Calculated properties

Q: What does r²SCAN+rVV10 give for polar o-ZrO2 co-doped on the cation sublattice with La (6.25%) and Mo (3.12%) (stress-free, single Zr29La2MoO64 special quasirandom structure, collective polarization reversal through the Pbcm intermediate with oxygen crossing the cation planes)?
A: The average displacement of the anions with respect to the cations is 0.720 angstrom and the average dynamical charge per anion along the switching path is -2.02 e.

Task: estimate the r²SCAN+rVV10 result for Mg-doped polar orthorhombic HfO2 (Pca2₁) with Mg on 6.25% of cation sites and charge-compensating vacancies on 3.12% of O sites (biaxially strained (-2%) (001) film, single Hf30Mg2O62 SQS, coherent polarization reversal by exchange of the polar and nonpolar spacer layers).
Answer: average displacement of the anions with respect to the cations 0.501 angstrom and average dynamical charge per anion along the switching path -2.04 e

Q: What does r²SCAN+rVV10 give for Sr-Zr co-doped wurtzite GaN with 25% Sr and 25% Zr on the cation sites (zero pressure, single Ga24Sr12Zr12N48 SQS realization, uniform (no nucleation or domain walls) switching through the layered hexagonal structure)?
A: The average displacement of the anions with respect to the cations is 1.126 angstrom and the average dynamical charge per anion along the switching path is -3.07 e.

Task: estimate the r²SCAN+rVV10 result for La-doped polar orthorhombic Hf0.5Zr0.5O2 (Pca2₁) with La on 12.5% of cation sites and charge-compensating vacancies on 3.12% of O sites ((001) epitaxial film, biaxial strain of 0%, alloy modelled by one Hf14Zr14La4O62 SQS, spatially uniform switching by oxygen transit through the metal planes, via Pbcm) (remark: includes an atom's hop to another site).
Answer: average displacement of the anions with respect to the cations 0.824 angstrom and average dynamical charge per anion along the switching path -2.00 e

Q: What does r²SCAN+rVV10 give for La-doped polar orthorhombic ZrO2 (Pca2₁) with La on 6.25% of cation sites and charge-compensating vacancies on 1.56% of O sites ((001) epitaxial film, biaxial strain of +1%, alloy modelled by one Zr30La2O63 SQS, spatially uniform switching by oxygen transit through the metal planes, via Pbcm)?
A: The average displacement of the anions with respect to the cations is 0.724 angstrom and the average dynamical charge per anion along the switching path is -2.05 e.

Q: What does r²SCAN+rVV10 give for Ca-doped polar orthorhombic Hf0.25Zr0.75O2 (Pca2₁) with Ca on 6.25% of cation sites and charge-compensating vacancies on 3.12% of O sites (zero stress, single Zr23Hf7Ca2O62 SQS cell, homogeneous polarization switching with polar and spacer layers interchanged)?
A: The average displacement of the anions with respect to the cations is 0.485 angstrom and the average dynamical charge per anion along the switching path is -1.98 e.

Task: estimate the r²SCAN+rVV10 result for polar o-HfO2 co-doped on the cation sublattice with Ba (3.12%) and W (3.12%) (zero stress, single Hf30BaWO64 SQS cell, homogeneous polarization switching with polar and spacer layers interchanged).
Answer: average displacement of the anions with respect to the cations 0.572 angstrom and average dynamical charge per anion along the switching path -1.94 e

Task: estimate the r²SCAN+rVV10 result for polar orthorhombic (Pca21) ZrO2 with Sc on 12.5% of the cation sites and Mo on 6.25% of the cation sites (stress-free, one quasi-random Zr26Sc4Mo2O64 cell, uniform polarization reversal with oxygen crossing the cation planes, through Pbcm).
Answer: average displacement of the anions with respect to the cations 0.736 angstrom and average dynamical charge per anion along the switching path -2.04 e

Q: What does r²SCAN+rVV10 give for Ca-Ti co-doped wurtzite AlN with 16.7% Ca and 16.7% Ti on the cation sites ((0001) film, +2% biaxial strain, Al32Ca8Ti8N48 SQS cell, homogeneous polarization switching via the h-BN-like structure)?
A: The average displacement of the anions with respect to the cations is 1.030 angstrom and the average dynamical charge per anion along the switching path is -3.13 e.

Q: What does r²SCAN+rVV10 give for Y-doped polar orthorhombic HfO2 (Pca2₁) with Y on 6.25% of cation sites and charge-compensating vacancies on 1.56% of O sites (biaxially strained (-3%) (111) film, single Hf30Y2O63 SQS, coherent polarization reversal by exchange of the polar and nonpolar spacer layers)?
A: The average displacement of the anions with respect to the cations is 0.573 angstrom and the average dynamical charge per anion along the switching path is -1.96 e.

Q: What does r²SCAN+rVV10 give for polar orthorhombic (Pca21) ZrO2 ((101) film at 0% biaxial strain, uniform polarization reversal with oxygen crossing the cation planes, through Pbcm)?
A: The average displacement of the anions with respect to the cations is 0.694 angstrom and the average dynamical charge per anion along the switching path is -2.02 e.

Q: What does r²SCAN+rVV10 give for ZnO (wurtzite), Cd content 8.33% of cation sites ((0001) film, +3% biaxial strain, Zn44Cd4O48 SQS cell, homogeneous polarization switching via the h-BN-like structure)?
A: The average displacement of the anions with respect to the cations is 1.019 angstrom and the average dynamical charge per anion along the switching path is -2.09 e.